Computed values

At the r2SCAN+rVV10 level, the Nb2O4BrCl(0 1 0) surface (space group Pmn2_1) shows a semilocal ionisation potential IP = E_vac − EV of 7.81 eV and an EA (semi-local DFT) of 5.81 eV. At the r2SCAN+rVV10 level, CuAsO4 (space group C2/c) shows a net magnetization of 0.00 μB/atom. According to our DFT code (r2SCAN), GaAs–GaP mixed crystal with 40% GaP and Be impurities at a density of 10^17.15 cm⁻³ (growth conditions: 600 °C, anion share 0.7) (remark: an upper limit) has a log₁₀ of the charge carried by compensating defects in e per cm³ of 12. According to DFT (r2SCAN), La2Os2Cl (space group P-6m2) has a heat of formation of -0.90 eV per atom. At the VASP (PBEsol) level, B-doped diamond (C) with a dopant concentration of 10^19 cm⁻³, annealed at 600 °C after growth at 1700 °C and a hydrogen pressure of 10^−1 bar (remark: hydrogen from H2 or its compound with the anion, whichever gives it the lower chemical potential) shows a log₁₀ of the hole density in cm⁻³ of 17.73, a log10 of the solid solubility limit in atoms/cm³ of 20.32 and a dopant chemical potential relative to saturation of -1.09 eV. According to DFT (r2SCAN), Er3Pt2 (space group P-3m1) has a mean atomic volume of 23.6 Å³/atom. According to DFT (r2SCAN), Nd2Ru2SnC (space group Immm) has a mean atomic volume of 21.4 Å³/atom. According to Quantum ESPRESSO (PBE, equivalent core), the H3CO–Si–O–Si(CH2)–OH surface dimer under +1.5% strain has an O 1s core-level shift of 0.20 eV, a shift in 2p binding energy of the Si atom on the left of 1.79 eV and a Si(2p) core-electron binding energy shift at the right atom of 1.73 eV. At the r2SCAN+rVV10 level, BaTe2O7 (space group I4/mmm) (spin-unpolarized) shows a mean atomic volume of 12.5 Å³/atom. According to DFT (r2SCAN), Hf2CS MAX phase has a heat of formation of -1.49 eV per atom. At the DFT code (PBEsol) level, In2O3: In2O3 with 1 N and 2 Sn added, and 2 In removed, in charge state +1, structure 62d6f4 shows an energy relative to the starting structure of 0.20 eV. According to r2SCAN+rVV10, the PdPb2(1 1 0) surface (space group Fm-3m) has a surface energy σ of 0.72 J/m2. According to DFT-PBE, F–Si–O–Si–H dimers at −1% strain has a strain and steric energy of 0.05 eV per dimer and an ionization energy EI of 5.56 eV. According to vdW-DF-cx, CaGeCl6 (space group P312) has a mean atomic volume of 28.2 Å³/atom. At the r2SCAN+rVV10 level, 2H-PbI2 shows a heat of formation of -0.73 eV per atom. In experiments on PbI2 (P-3m1), the formation enthalpy is -175.5 kJ/mol (trigonal, 298 K). According to r2SCAN+rVV10, Li3AuRe4O8F16 (space group Pmm2) has a mass density of 5.50 g cm⁻³, an energy above the lowest-energy combination of other phases of 68 meV per atom and a cohesive energy of 4.61 eV per atom. According to vdW-DF-cx, hexagonal InGaO3 (space group P63/mmc) has a net magnetization of 0.00 μB/atom. According to hybrid DFT (HSE06), Hg(HF)(AsF6)2 (space group P2_1/c) has a computed VBM–CBM gap of 5.67 eV. At the DFT (r2SCAN) level, chalcopyrite AgAlS2 (space group I-42d) shows a net magnetization of 0.00 μB/atom. According to r2SCAN+rVV10, the LiAlS2(11-20) surface (space group P3m1) has a surface energy σ of 0.42 J/m2. At the hybrid DFT (HSE06) level, Cs2LiScI6 (space group P-3m1) shows a computed direct band gap of 3.27 eV. According to vdW-DF-cx, PdS6Br2 (space group P2_1/c) has a mass density of 2.92 g cm⁻³. At the DFT code (PBE-D3) level, SnMe3(NMe2), 250 °C shows an E_saddle (oxide) of -0.62 eV, a ΔEr on the oxide surface of -0.68 eV, a log₁₀ S (selectivity for oxide) of 6.82 and a log10 hole-coating exposure (Pa·s) of 1.49. According to r2SCAN+rVV10, PbInF7 (space group P-1) has a computed VBM–CBM gap of 2.54 eV.